Computed values

* freestanding HfO₂ membrane with (010) faces and 6 cation layers, derived from the antipolar orthorhombic Pbca polymorph, top and bottom surfaces each with 5 H₂O added per 50 Å², Miller indices of the 10.0 × 5.2 × 5.0 Å cell: one-shot HSE06 on r2SCAN+rVV10 orbitals and geometries (remark: not checked against measurements; some molecules are loosely bound and turn easily; sensitive to the arrangement of H; the k-mesh can miss a band edge) ionisation energy (mean of both faces) 6.74 eV, electron affinity (mean of both faces) 0.80 eV, theoretical band gap (counting any surface states) 5.94 eV